DFT results

crystal  case  method  remark  result
otherwise H-covered Si(001)-2×1  reaction Si2H6(g) → Si2H5* + H* (dissociative adsorption) at the two atoms of one dimer (bare Ge and bare Ge), 2.36 nm² cell  transition-state theory on r²SCAN+rVV10  this method missed its lab check on barriers  log10 of the rate coefficient in s⁻¹ for crossing the barrier out of the adsorbed state at 800 °C 10.3; log10 of the rate coefficient in s⁻¹ for crossing the barrier out of the adsorbed state at 1000 °C 10.6
Si(100)-(2×1) passivated with one H per dimer atom (two per dimer)  etch step (*Si)2SiF2 + HF(g) + HF(g) → (*Si)SiF3 + *SiH + HF(g) (HF breaking the Si-Si back bond, with a second HF as the proton's relay; once the site has reacted with 1 HF), surface area of 1.18 nm² per cell  transition-state theory on HSE06-D3(BJ)//r²SCAN+rVV10  r2SCAN+rVV10 missed its lab check on barriers; other bonds change too  log10 of the unimolecular rate constant in s⁻¹ at 25 °C, adsorbed state to transition state -16.3; log10 of the unimolecular rate constant in s⁻¹ at 250 °C, adsorbed state to transition state -4.6; log10 of the unimolecular rate constant in s⁻¹ at 600 °C, adsorbed state to transition state 1.6